Simulation summary

LC-ωPBE-D3(BJ)/SMD//B3LYP-D4 gives the Si–O bond-breaking reaction of the SiO₂ model cluster SiF₃-OSiH₃ with HF and AcOH in water (associative route in 1 M pre-associated etchant with 3 extra explicit solvent waters) (remark: this method missed its lab check) a complexation free energy at 25 °C (reactant complex minus separated reactants) of 25.0 kJ/mol, a Gibbs free energy of the first transition state (Si-F bond formation and H transfer) relative to the separated reactants at 25 °C of 27.5 kJ/mol, a free energy of intermediate 1 (adduct) at 25 °C with respect to the separated reactants of -1.8 kJ/mol, a TS2 free energy at 25 °C referenced to infinitely separated reactants (Si-O bond forming, 2 H transfers) of 13.5 kJ/mol, a free energy of intermediate 2 (an adduct) with respect to the isolated reactants at 25 °C of -8.6 kJ/mol and a Gibbs free energy of TS3 (Si-O bond cleavage) relative to the separated reactants at 25 °C of 21.6 kJ/mol. r2SCAN-D4/SMD//B3LYP-D4 predicts that Sn(OH)₃–OSn(OH)₃ + H₃O⁺(aq) (Sn–O acid hydrolysis, SnO₂ cluster model) (6 additional explicit water molecules, 1 M etchant, hydrolysis) (remark: this method missed its lab check; includes the metal's uptake of water; the metal may hold too few waters; forms with a further bridge, which can be much lower, were left out) has a complexation free energy at 25 °C (reactant complex minus separated reactants) of -106.0 kJ/mol, a free energy change from the separate reactants to the Sn-O bond-breaking transition state at 25 °C of -62.0 kJ/mol and a G(product complex) − G(separated reactants) at 25 °C of -62.3 kJ/mol.